Simulation summary

[r2SCAN meta-GGA] amorphous In2O3, O atom (bonded to 3 In; 3.79 Å from the defect) at interstitial H (charge -1; as a hydroxyl; nearest metals In at 2.9 Å, In at 2.9 Å, In at 2.9 Å, In at 3.0 Å and In at 3.0 Å) (remark: such values missed their lab check; a learned potential made the glass; it may ionize in a larger cell; metals trap two of the electrons, and in HSE06 such forms are almost never as stable as charge +1; includes a lasting rearrangement of the glass): ¹⁷O quadrupole coupling constant (C_Q) = -4.79 MHz, electric field gradient asymmetry parameter = 0.89
[LAK on r2SCAN geometries] a-InGaZnO4 obtained at a quenching rate of 3 K ps⁻¹, O atom (bonded to 2 Ga and 1 Zn; 3.73 Å from the defect) at interstitial H (charge -1; as a hydroxyl; nearest metals Ga at 2.4 Å, In at 2.4 Å, Zn at 2.4 Å, In at 2.7 Å and Ga at 3.4 Å) (remark: such values missed their lab check; a learned potential made the glass; metals trap two of the electrons, and in HSE06 such forms are almost never as stable as charge +1; includes a lasting rearrangement of the glass): ¹⁷O quadrupole coupling constant (C_Q) = -3.37 MHz
[HSE06 on r2SCAN geometries] amorphous phase of In-Ga-Zn-O with 1:2:1 cation stoichiometry, O atom (bonded to 2 In and 2 Ga; 3.92 Å from the defect) at an O vacancy (charge 0; the missing O was bonded to 1 In and 2 Ga; nearest metals In at 1.6 Å, Ga at 1.7 Å, Ga at 2.1 Å, Ga at 3.5 Å and Ga at 3.7 Å) (remark: such values missed their lab check; a learned potential made the glass): ¹⁷O quadrupole coupling constant (C_Q) = -1.79 MHz
[HSE06 on r2SCAN geometries] amorphous In-Ga-Zn oxide (In:Ga:Zn = 1:1:4), O atom (bonded to 1 In and 2 Ga; 3.18 Å from the defect) at an O vacancy (charge +2; the missing O was bonded to 1 In, 1 Ga and 1 Zn; nearest metals In at 2.3 Å, Zn at 2.5 Å, Ga at 2.7 Å, In at 3.4 Å and In at 3.5 Å) (remark: such values missed their lab check; a learned potential made the glass): ¹⁷O quadrupole coupling constant (C_Q) = 4.85 MHz
[r2SCAN meta-GGA] amorphous phase of In-Ga-Zn-O with 2:1:3 cation stoichiometry, O atom (bonded to 2 In and 2 Zn; 2.66 Å from the defect) at an O vacancy (charge +2; the missing O was bonded to 1 In, 1 Ga and 2 Zn; nearest metals Zn at 2.1 Å, Zn at 2.1 Å, In at 2.4 Å, Ga at 2.6 Å and In at 3.0 Å) (remark: such values missed their lab check; a learned potential made the glass): ¹⁷O quadrupole coupling constant (C_Q) = -2.43 MHz, electric field gradient asymmetry parameter = 0.67
[LAK on r2SCAN geometries] amorphous In-Ga-Zn oxide (In:Ga:Zn = 1:3:2), O atom (bonded to 2 Ga and 1 Zn; to 3 Ga without the defect; 1.59 Å from the defect) at an O vacancy holding one H (charge +1; as H on metal; the missing O was bonded to 2 Ga and 1 Zn; nearest metals Ga at 1.7 Å, Zn at 1.9 Å, Ga at 2.1 Å, Ga at 2.9 Å and In at 3.5 Å) (remark: such values missed their lab check; a learned potential made the glass): ¹⁷O quadrupole coupling constant (C_Q) = 4.68 MHz
[r2SCAN meta-GGA] amorphous phase of In-Ga-Zn-O with 2:1:1 cation stoichiometry, O atom (bonded to 2 In and 2 Zn; 2.43 Å from the defect) at an O vacancy holding two H (charge 0; as two H on metals; the missing O was bonded to 2 In and 2 Zn; nearest metals Zn at 2.0 Å, In at 2.1 Å, In at 2.2 Å, Zn at 2.5 Å and Zn at 3.4 Å) (remark: such values missed their lab check; a learned potential made the glass): ¹⁷O quadrupole coupling constant (C_Q) = -2.39 MHz, electric field gradient asymmetry parameter = 0.83
[r2SCAN meta-GGA] amorphous phase of In-Ga-Zn-O with 2:2:1 cation stoichiometry, O atom (bonded to 2 In and 2 Zn; 3.57 Å from the defect) at interstitial H (charge +1; as a hydroxyl; nearest metals In at 2.5 Å, In at 2.7 Å, In at 2.7 Å, In at 2.7 Å and Zn at 2.7 Å) (remark: such values missed their lab check; a learned potential made the glass; includes a lasting rearrangement of the glass): ¹⁷O quadrupole coupling constant (C_Q) = 2.75 MHz, electric field gradient asymmetry parameter = 0.54
[r2SCAN meta-GGA] amorphous In-Ga-Zn oxide (In:Ga:Zn = 4:2:3), O atom (bonded to 2 In and 2 Ga at 1.92 to 2.33 Å), defect-free, quenched sample 4 (remark: such values missed their lab check; a learned potential made the glass): ¹⁷O quadrupole coupling constant (C_Q) = 1.95 MHz, electric field gradient asymmetry parameter = 0.15
[r2SCAN meta-GGA] amorphous In-Zn oxide (In:Zn = 1:1), O atom (bonded to 1 In and 3 Zn at 1.98 to 2.14 Å), defect-free, quenched sample 2 (remark: such values missed their lab check; a learned potential made the glass): ¹⁷O quadrupole coupling constant (C_Q) = -2.14 MHz, electric field gradient asymmetry parameter = 0.71
[LAK on r2SCAN geometries] amorphous Ga-Zn oxide (Ga:Zn = 2:1), O atom (bonded to 2 Ga and 1 Zn at 1.85 to 1.94 Å), defect-free, quenched sample 1 (remark: such values missed their lab check; a learned potential made the glass): ¹⁷O quadrupole coupling constant (C_Q) = 5.31 MHz
[HSE06 on r2SCAN geometries] amorphous Ga2O3, O atom (bonded to 3 Ga at 1.82 to 1.87 Å), quenched sample no. 2, free of defects (remark: such values missed their lab check; a learned potential made the glass): ¹⁷O quadrupole coupling constant (C_Q) = 5.30 MHz
[LAK on r2SCAN geometries] In-Ga-O in the amorphous phase (In:Ga at. ratio 3:1), O atom (bonded to 4 In; to 3 In without the defect; 2.60 Å from the defect) at interstitial H (charge -1; as H on metal; nearest metals In at 1.8 Å, In at 2.0 Å, Ga at 2.8 Å, In at 3.0 Å and Ga at 3.7 Å) (remark: such values missed their lab check; a learned potential made the glass; usually not the lowest form at this charge): ¹⁷O quadrupole coupling constant (C_Q) = -2.01 MHz
[r2SCAN meta-GGA] amorphous In-Ga-Zn oxide (In:Ga:Zn = 2:3:1), O atom (bonded to 1 In and 2 Ga; 3.31 Å from the defect) at interstitial H (charge -1; as a hydroxyl; nearest metals Ga at 2.5 Å, Ga at 2.7 Å, In at 2.8 Å, In at 3.0 Å and Ga at 3.2 Å) (remark: such values missed their lab check; a learned potential made the glass; it may ionize in a larger cell; metals trap two of the electrons, and in HSE06 such forms are almost never as stable as charge +1): ¹⁷O quadrupole coupling constant (C_Q) = 5.91 MHz, electric field gradient asymmetry parameter = 0.83
[r2SCAN meta-GGA] amorphous In-Ga-Zn oxide (In:Ga:Zn = 1:1:2), O atom (bonded to 2 Ga and 1 Zn; 3.12 Å from the defect) (the lower in coupling of 2 such) at an O vacancy (charge +2; the missing O was bonded to 1 In and 2 Ga; nearest metals In at 2.2 Å, Ga at 3.0 Å, Ga at 3.0 Å, Zn at 3.1 Å and Ga at 3.4 Å) (remark: such values missed their lab check; a learned potential made the glass): ¹⁷O quadrupole coupling constant (C_Q) = -3.86 MHz, electric field gradient asymmetry parameter = 0.52
[LAK on r2SCAN geometries] In-Ga-O in the amorphous phase (In:Ga at. ratio 1:1), O atom (neighbours Ga at 1.81 Å (which has 4 O), In at 2.11 Å (5 O), In at 2.16 Å (5 O); 2.61 Å from the defect) at an O vacancy holding one H (charge +1; as H on metal; the missing O was bonded to 1 In and 3 Ga; nearest metals Ga at 1.8 Å, In at 2.0 Å, Ga at 2.5 Å, Ga at 2.7 Å and Ga at 3.0 Å) (remark: such values missed their lab check; a learned potential made the glass): ¹⁷O quadrupole coupling constant (C_Q) = 5.42 MHz, electric field gradient asymmetry parameter = 0.70
[LAK on r2SCAN geometries] amorphous Ga-Zn oxide (Ga:Zn = 1:1), O atom (bonded to 3 Ga; 3.51 Å from the defect) at interstitial H (charge -1; as H on metal; nearest metals Zn at 1.6 Å, Ga at 2.2 Å, Ga at 2.4 Å, Ga at 2.9 Å and Ga at 3.0 Å) (remark: such values missed their lab check; a learned potential made the glass; usually not the lowest form at this charge): ¹⁷O quadrupole coupling constant (C_Q) = 3.94 MHz
[r2SCAN meta-GGA] amorphous phase of In-Ga-Zn-O with 5:1:6 cation stoichiometry, O atom (bonded to 1 In and 3 Zn; 3.46 Å from the defect) at an O vacancy (charge 0; the missing O was bonded to 2 In and 2 Zn; nearest metals In at 1.4 Å, Zn at 2.2 Å, Zn at 2.6 Å, Zn at 2.6 Å and In at 2.7 Å) (remark: such values missed their lab check; a learned potential made the glass): ¹⁷O quadrupole coupling constant (C_Q) = -1.12 MHz, electric field gradient asymmetry parameter = 0.69
[r2SCAN with semicore states] amorphous phase of In-Ga-Zn-O with 5:1:3 cation stoichiometry, O atom (bonded to 1 In, 1 Ga and 1 Zn at 1.83 to 1.99 Å), quenched sample no. 3, free of defects (remark: such values missed their lab check; a learned potential made the glass): ¹⁷O quadrupole coupling constant (C_Q) = 5.02 MHz
[LAK on r2SCAN geometries] amorphous phase of In-Ga-Zn-O with 3:1:2 cation stoichiometry, O atom (bonded to 3 In; to 4 In without the defect; 1.53 Å from the defect) at interstitial H (charge +1; as a hydroxyl; nearest metals Zn at 2.3 Å, Zn at 2.3 Å, Zn at 2.5 Å, In at 2.6 Å and In at 2.7 Å) (remark: such values missed their lab check; a learned potential made the glass; the sign means little, as η is near 1): ¹⁷O quadrupole coupling constant (C_Q) = 2.56 MHz
[LAK on r2SCAN geometries] In-Ga-O in the amorphous phase (In:Ga at. ratio 2:1), O atom (bonded to 4 In; to 5 In without the defect; 2.76 Å from the defect) at an O vacancy holding two H (charge +2; as one H on metal and a hydroxyl; the missing O was bonded to 4 In; nearest metals In at 2.1 Å, In at 2.2 Å, In at 2.3 Å, In at 2.6 Å and In at 3.6 Å) (remark: such values missed their lab check; a learned potential made the glass): ¹⁷O quadrupole coupling constant (C_Q) = -2.14 MHz
[r2SCAN meta-GGA] In-Zn-O in the amorphous phase (In:Zn at. ratio 2:1), O atom (neighbours Zn at 1.92 Å (which has 4 O), In at 2.04 Å (5 O), In at 2.09 Å (5 O); 3.88 Å from the defect) at an O vacancy holding one H (charge +1; as H on metal; the missing O was bonded to 3 In and 1 Zn; nearest metals Zn at 2.2 Å, In at 2.2 Å, In at 2.3 Å, In at 2.3 Å and Zn at 3.4 Å) (remark: such values missed their lab check; a learned potential made the glass): ¹⁷O quadrupole coupling constant (C_Q) = 5.46 MHz, electric field gradient asymmetry parameter = 0.56
[HSE06 on r2SCAN geometries] amorphous phase of In-Ga-Zn-O with 1:3:6 cation stoichiometry, O atom (bonded to 2 Ga and 2 Zn; to 2 Ga and 1 Zn without the defect; 3.01 Å from the defect) at an O vacancy (charge 0; the missing O was bonded to 1 Ga and 2 Zn; nearest metals Ga at 1.5 Å, Zn at 1.6 Å, Zn at 2.6 Å, Ga at 2.9 Å and Zn at 3.7 Å) (remark: such values missed their lab check; a learned potential made the glass; includes a lasting rearrangement of the glass): ¹⁷O quadrupole coupling constant (C_Q) = 2.02 MHz
[LAK on r2SCAN geometries] amorphous phase of In-Ga-Zn-O with 10:1:1 cation stoichiometry, O atom (bonded to 4 In; 3.04 Å from the defect) at an O vacancy (charge +2; the missing O was bonded to 3 In; nearest metals In at 2.3 Å, In at 2.3 Å, In at 2.5 Å, In at 3.1 Å and In at 3.2 Å) (remark: such values missed their lab check; a learned potential made the glass): ¹⁷O quadrupole coupling constant (C_Q) = 3.42 MHz
[HSE06 on r2SCAN geometries] amorphous phase of In-Ga-Zn-O with 3:1:1 cation stoichiometry, O atom (bonded to 4 In; 3.10 Å from the defect) at an O vacancy (charge +2; the missing O was bonded to 2 In, 1 Ga and 1 Zn; nearest metals Zn at 2.1 Å, In at 2.5 Å, In at 2.5 Å, Ga at 2.7 Å and In at 3.5 Å) (remark: such values missed their lab check; a learned potential made the glass; includes a lasting rearrangement of the glass): ¹⁷O quadrupole coupling constant (C_Q) = 5.92 MHz